When cyclo-CCH(O)CHCCHCH adsorbed on W(110) is calculated with rev-vdW-DF2, the shortest interfacial O–W bond, adsorbate O to surface W is 2.09 angstrom, the shortest interfacial C–W bond, adsorbate C to surface W is 2.16 angstrom, the O–C bond distance in the adsorbate is 1.51 angstrom and the d_max(C-C) within the adsorbate is 1.52 angstrom. When MeOH adsorbed on bare monoclinic WO3(001) (coverage 0.92 per nm², intact) is calculated with r²SCAN+rVV10, the closest bonding distance of adsorbate O to surface W is 2.27 angstrom, the closest H···O hydrogen-bonding contact from adsorbate O-H to the acceptor O is 1.85 angstrom, the largest change in C-O bond length on adsorption is 0.023 angstrom, the largest change in O-H bond length on adsorption is 0.017 angstrom and the largest change in C-H bond length on adsorption is -0.007 angstrom.